Crystal; Space group; Method; Result
VCaO₃; P1̄, No. 2; r2SCAN+U; "pressure coefficient of the band gap dE_g/dP -21.3 meV/GPa; calculated bandgap volume deformation potential αV 2.85 eV; calculated hydrostatic deformation potential of the lowest direct gap (dE/d ln V) 2.79 eV; relative change in magnetic moment per unit volumetric strain, (dM/M)/(dV/V) 0.32; bulk modulus B 134 GPa"
BiIn₂Au₈; P1̄, No. 2; DFT-r2SCAN; "mean Bader atomic volume of gold 20.8 Å3; mean Bader atomic volume of indium 17.6 Å3; mean Bader atomic volume of bismuth 23.5 Å3"
Bi₆CoO₁₆S₂; C2, No. 5; r2SCAN+U; "spin splitting between the valence band edges 0.49 eV; absolute difference between majority- and minority-spin CBM energies 0.03 eV"
BaCa2Zn2; Cmmm; DFT-r2SCAN; "unscreened Drude plasma frequency ħω_p 3.95 eV; smallest principal value of unscreened ħω_p 2.56 eV; lowest-energy plasmon 9.33 eV; negative of the ratio of the real to the imaginary part of the permittivity at 633 nm 0.83; solar absorptivity of the opaque material 33 %; VLT (10 nm film) 47 %"